CsLiHgSe2 in I-4m2, No. 119 | mTASK | direction-averaged hole mass m_h (harmonic mean) 0.825 m0
Mg3Zn2Se5 in R-3m, No. 166 | PBEsol | direction-averaged hole mass m_h (harmonic mean) 0.552 m0 | Voigt–Reuss–Hill shear modulus 38.05 GPa | polycrystalline Young's modulus (Hill) 96.83 GPa | C11 123.8 GPa | C12 48.15 GPa
Ca2MgH6 in P-3m1, No. 164 | PBEsol | direction-averaged hole mass m_h (harmonic mean) 0.350 m0 | Voigt–Reuss–Hill shear modulus 44.49 GPa | polycrystalline Young's modulus (Hill) 105.0 GPa | C11 108.0 GPa | C12 17.41 GPa
LiCuSe in F-43m | mBJ | direction-averaged hole mass m_h (harmonic mean) 0.576 m0